Computed values

AsCuS2 (P3m1) / DFT (PBEsol) / E_f -0.17 eV per atom
K2Na2OI2 (I4/mmm), (001) plane strained biaxially by +3.6%, remaining dimensions unchanged / optB88-vdW / calculated energy band gap 1.42 eV
GeSiO4 (I-4) / DFT (PBE) / lattice parameter a 5.044 Å / unit cell dimension c 7.501 Å / density ρ 2.866 g cm⁻³ / average nearest-neighbor distance ⟨dNN⟩ 1.657 Å
AuVO2 (R-3m), magnetic ordering: ferromagnetic / PBE+D3(BJ) / electronic density of states near the Fermi level (within about 0.4 eV) 0.489 states/eV per atom / spin polarisation near the Fermi level 61.89 % / largest local magnetic moment (spin contribution) 0.772 μB